orthorhombic gallium sesquiselenide (Ga2Se3) (space group Pnma, orthorhombic) / r2SCAN+rVV10 (remark: without LO-TO splitting) / highest zone-center phonon frequency: 318 cm-1
tetragonal Ca2La4PdPt5 (space group I4/mmm, tetragonal) / PBEsol / density of states within about 0.4 eV of the Fermi level: 0.530 states/eV per atom / shear modulus (Hill average): 26.14 GPa / Young's modulus (Hill average): 70.77 GPa / highest zone-centre vibration of the computed cell: 211.9 cm⁻¹ / energy of mixing from CaLa2Pd3 and CaLa2Pt3 in the P4/mmm structure: -3.118 meV/atom / Poisson's ratio (Hill average): 0.354
CuInSi2O6 (space group R32) / HISS / volume: 8.6 Å³/atom
orthorhombic ScNiC2 (space group Amm2, orthorhombic) / r2SCAN / volume: 10.6 Å³/atom
tetragonal Ti2Mo2Cu (space group I4/mmm, tetragonal) / PBEsol / density of states within about 0.2 eV of the Fermi level: 0.996 states/eV per atom / shear modulus (Hill average): 76.36 GPa / Young's modulus (Hill average): 201.0 GPa / elastic constant C11: 312.3 GPa / elastic constant C12: 136.7 GPa / elastic constant C13: 128.8 GPa
tetragonal Y3PtNi2 (space group P4/mmm, tetragonal) / optB86b-vdW / density of states within about 0.2 eV of the Fermi level: 0.652 states/eV per atom
trigonal NaLuTe2 (space group P-3m1, trigonal) / PBE0 / calculated smallest direct gap: 3.572 eV
BaLuAgSe3 (space group Cmcm) / PET-OMAD-S (machine-learned potential) / volume: 25.6 Å³/atom